At the LAK on r2SCAN geometries level, an H atom (neighbours Zn at 1.78 Å (which has 4 O), In at 1.84 Å (4 O); nearest O at 2.58 and 2.61 Å) at an O vacancy holding two H (charge 0; as two H on metals; the missing O was bonded to 2 In and 1 Zn; nearest metals In at 2.1 Å, In at 2.5 Å, Zn at 2.5 Å, Zn at 2.6 Å and Zn at 3.7 Å) in low-density amorphous InGaZnO4 (4.75 g/cm³) (remark: such values missed their lab check, which had only other elements; a learned potential made the glass) shows a ²H quadrupole coupling constant C_Q of 0.046 MHz and a η_Q of 0.69.